First-principles data

monoclinic Ga6Ag2AuPd in P2
functional: r2SCAN
mean distance from the Ga site to its first shell of neighbours: 2.763 Å